MACE-MPA-0 (machine-learned potential) run on L10 AgAu (1 1 0) surface [No. 123], 6.2 Å thin film finished: surface energy per unit area = 0.8 J m-2
GGA-PBE run on body-centered cubic Mo (1 1 1) surface, 5.4 Å thin film finished: surface energy per unit area = 3.1 J m-2 [expt.: Mo (Im-3m): mean surface energy = 1.96 J/m² (solid at melting point)]
GGA-PBEsol run on trigonal Cd3Se2Te (11-20) surface [No. 156], 6.6 Å thin film finished: surface energy per unit area = 0.3 J m-2
PET-OMat-S (machine-learned potential) run on α-Ta (1 1 1) surface, 4.7 Å thin film finished: surface energy per unit area = 2.7 J m-2 [expt.: Ta (bcc, Im-3m): mean surface energy = 2.9 J/m² (value for 0 K)]
r²SCAN run on monoclinic MoW2 (1 0 0) surface [No. 12], 4.8 Å thin film (remark: doubtful: it includes the strain energy of another functional's geometry) finished: surface energy per unit area = 4.2 J m-2
GGA-PBEsol run on orthorhombic ordered Mg0.25Zn0.75O (0 1 0) surface [No. 38], 7.8 Å thin film finished: surface energy per unit area = 2.8 J m-2
WC run on cassiterite (SnO2), (0 0 1) surface plane, 8.0 Å thin film (remark: doubtful: it includes the strain energy of another functional's geometry) finished: surface energy per unit area = 2.1 J m-2
GGA-PBE run on orthorhombic WTa (1 0 0) surface [No. 65], 6.5 Å thin film finished: surface energy per unit area = 3.5 J m-2
PBE+D3 run on tetragonal LaC2 (0 0 1) surface [No. 139], 6.6 Å thin film (remark: doubtful: it includes the strain energy of another functional's geometry) finished: surface energy per unit area = 1.0 J m-2
PET-OMat-S+D3(BJ) (machine-learned potential) run on orthorhombic ordered Sr0.5Ca0.5H2 (1 0 0) surface [No. 31], 5.6 Å thin film finished: surface energy per unit area = 0.8 J m-2
WC run on rhombohedral MgPbSe2 (11-20) surface [No. 166], 8.1 Å thin film (remark: doubtful: it includes the strain energy of another functional's geometry) finished: surface energy per unit area = 0.6 J m-2
GGA-PBEsol run on CsCl-type CsBr [Pm-3m], (110) surface, 9.0 Å film finished: surface energy per unit area = 0.2 J m-2
SevenNet-0 (machine-learned potential) run on wurtzite InSb (11-20) surface, 11.7 Å thin film finished: surface energy per unit area = 0.3 J m-2
GGA-PBEsol run on orthorhombic Si2CN4 (1 0 0) surface [No. 41], 5.5 Å thin film finished: surface energy per unit area = 1.3 J m-2
GGA-PBEsol run on tetragonal PdCs2I6 (1 0 0) surface [No. 139], 18.5 Å thin film (remark: doubtful: it includes the strain energy of another functional's geometry) finished: surface energy per unit area = 0.1 J m-2
PET-OMat-S (machine-learned potential) run on monoclinic Co4Fe (0 0 1) surface [No. 12], 5.3 Å thin film finished: surface energy per unit area = 2.6 J m-2